{"formula": "CsPd4Se2Cl4", "sg": "I-42m, No. 121", "xc": "r2SCAN", "formation energy [eV per atom]": -0.84}
{"formula": "WRh7", "sg": "Fm-3m, No. 225", "xc": "r2SCAN", "formation energy [eV per atom]": -0.11}
{"formula": "Ni4Ta2O9", "sg": "P-3c1, No. 165", "xc": "r2SCAN+U", "formation energy [eV per atom]": -2.15}
{"formula": "CaCo3V4O12", "sg": "P1, No. 1", "xc": "r2SCAN+U", "formation energy [eV per atom]": -2.21}
{"formula": "Mg14NiSn16SiP32", "sg": "P1, No. 1", "xc": "r2SCANh", "formation energy [eV per atom]": -0.37}
{"formula": "RbZr10O4N8", "sg": "P2_1/m, No. 11", "xc": "r2SCAN", "formation energy [eV per atom]": -2.31}
{"formula": "Zn19Hf11Zr8TaN40", "sg": "Cm, No. 8", "xc": "r2SCAN", "formation energy [eV per atom]": -1.12}
{"formula": "Ga2Sb4O8S", "sg": "P-42_1c, No. 114", "xc": "r2SCAN+rVV10", "formation energy [eV per atom]": -1.45}